crystal; space group; case; theory; remark; result; lab value
LuSI; Pmmn; -; r2SCAN+D4; -; density ρ 5.62 g/cm^3; LuSI (hexagonal): density 5.7 g/cm³ (X-ray density)
BaNi2S2; I4/mmm; -; r²SCAN; the magnetic order is undecided; total magnetic moment per atom 0.40 μB/atom; -
SrGa2Se4; I422; -; r2SCAN+rVV10; without LO-TO splitting; highest Γ-point phonon frequency 292 cm⁻¹; -
TaNbSn; Cmcm; element: Sn; a learned potential, harmonic, on a structure that the potential relaxed and DFT didn't; -; "minimum optical mode frequency at Γ from a machine-learning force field (MLFF, imaginary modes negative) 87 cm⁻¹; ω_max(Γ) (MLIP, no LO-TO splitting) 222 cm⁻¹; lowest vibrational wavenumber among modes that double the unit cell (machine-learned force field, negative when imaginary) 62 cm⁻¹; wavenumber of the largest imaginary mode from a machine-learned force field (written as negative, 0 if absent) 0 cm⁻¹; maximum phonon frequency (machine-learning potential) 226 cm⁻¹; average phonon frequency from a machine-learning interatomic potential 152 cm⁻¹"; -
La2TeF4; R-3m; -; r²SCAN; -; "optical permittivity ε_opt 4.65; wavenumber of the softest optical phonon 75 cm⁻¹; max. Gamma-point phonon frequency (incl. LO/TO splitting) 421 cm⁻¹"; -
Ba4MgAg2Pb; I4/mmm; -; r²SCAN; -; "minimum optical phonon frequency at q = 0 -48 cm⁻¹; highest Γ-point phonon frequency without LO–TO splitting 164 cm⁻¹"; -
Tm2O2S; P-3m1; -; r²SCAN; -; E_f -3.59 eV atom⁻¹; -
LiAu2Ga; P4/mmm; -; r²SCAN; -; total magnetic moment per atom 0.00 μB/atom; -
La2AsO4(N3); P-1; -; r2SCAN+rVV10; -; "density ρ 4.50 g/cm^3; cohesion energy 5.79 eV atom⁻¹"; -
Y2Rh5Zn2; R-3m; -; r²SCAN; -; total magnetic moment per atom 0.00 μB/atom; -
Pt7Al; Fm-3m; -; r²SCAN; -; "density ρ 19.20 g/cm^3; decomposition energy (negative if stable) 27 meV atom⁻¹; cohesion energy 5.77 eV atom⁻¹; DOS at the Fermi level 1.16 per eV per atom"; -
Ba3NbN3; P63/m; -; PBEsol; -; E_f -0.82 eV atom⁻¹; -